Calculated properties

Within HISS, oxygen vacancy near the SiO2/Si(001) interface (1.1 Å into the a-SiO2 from interface 1) (remark: one site in one model; one charge is only metastable; the same calculation in HSE06 missed its lab check) is found to have a thermodynamic charge-state transition energy (+2/0) from the top of the silicon valence band of -0.54 eV and a thermodynamic charge-state transition energy (+1/0) from the top of the silicon valence band of -1.79 eV.